{"compound": "ZnCdCaTe2Se", "space_group": "C2", "method": "DFT (r2SCAN)", "electron effective mass m* [mₑ]": 0.17}